DFT-PBEsol predicts that Nb2Mo2Ge3Si5 (Amm2) has a mean atomic volume of 14.4 Å³ per atom.

TPSS predicts that ordered Mg₀.₂₅Cd₀.₂₅Zn₀.₅O (P3m1, trigonal) has a conduction-band effective mass of 0.16 m_0.